## TaZr2MgN4 (space group P2/m)
r²SCAN results
wavelength of the reflectance dip: 410 nm
dip reflectivity R_dip: 11 %

## Al3Cu2IrHf3 (space group P-62m)
r²SCAN results
wavelength of the reflectance dip: 470 nm
dip reflectivity R_dip: 42 %

## shandite Tl2Rh3S2
r²SCAN results
wavelength of the reflectance dip: 450 nm
dip reflectivity R_dip: 35 %

## AgRh2Mg8 (space group Cmmm)
r²SCAN results
wavelength of the reflectance dip: 520 nm
dip reflectivity R_dip: 56 %

## SnRbCs2Sb2 (space group Ibam)
r2SCAN+rVV10 results
wavelength of the reflectance dip: 610 nm
dip reflectivity R_dip: 27 %

## Al4Ga2La (space group Cmmm)
r²SCAN results
wavelength of the reflectance dip: 410 nm
dip reflectivity R_dip: 65 %

## YbMgTl2 (space group Fm-3m)
r²SCAN results
wavelength of the reflectance dip: 430 nm
dip reflectivity R_dip: 43 %

## Mg6YLa (space group R-3m)
r²SCAN results
wavelength of the reflectance dip: 720 nm
dip reflectivity R_dip: 54 %

## ScZrPd2 (space group P4/mmm)
r²SCAN results
wavelength of the reflectance dip: 410 nm
dip reflectivity R_dip: 27 %

## Hf3TaC4 (space group Cmmm)
r²SCAN results
wavelength of the reflectance dip: 740 nm
dip reflectivity R_dip: 29 %

## NbPt2Cu (space group Pmmn)
r²SCAN results
wavelength of the reflectance dip: 420 nm
dip reflectivity R_dip: 52 %

## Mg3Dy (space group Fm-3m)
r²SCAN results
wavelength of the reflectance dip: 450 nm
dip reflectivity R_dip: 49 %